DFT results

[LDA] K2TaNbO6 (R-3m): volume = 12 Å³/atom
[PBEsol] NbMoN (P3m1, trigonal): volume = 13 Å³/atom